First-principles data

| compound | symmetry | system | method | result |
|---|---|---|---|---|
| C16 NiZr<sub>2</sub> | I4/mcm | +1.6% biaxial strain in the (001) plane, other dimensions held | TPSS | electronic density of states near the Fermi level (within about 0.2 eV) 1.145 states/eV per atom |
| PtNiGe (platinum nickel germanide) | Pm | +2% uniaxial strain along [001] | WC | electronic density of states near the Fermi level (within about 0.2 eV) 0.274 states/eV per atom |
| ordered AlP<sub>0.5</sub>As<sub>0.5</sub> | P3m1 | +1% uniaxial strain along [0001] | DFT (LDA) | a 3.903 Å; c lattice constant 19.35 Å; ρ 3.120 g/cm^3; average nearest-neighbor distance ⟨d<sub>NN</sub>⟩ 2.388 Å; shortest bond length from P to its first coordination sphere 2.365 Å; d<sub>max</sub> from P to its first coordination shell 2.381 Å |
| ordered ZrS<sub>1.5</sub>Se<sub>0.5</sub> | P3m1 | - | PET-OMAD-S+D3(BJ) (machine-learned potential) | formation energy per atom -1.60 eV per atom |